Simulation summary

Compound & Symmetry & Case & Theory & Remark & Vacuum work function [eV] \\
\hline
Au4Al & P2_13 & (001) slab, 3.5 Å thin film & HSE06 & doubtful & 4.8 \\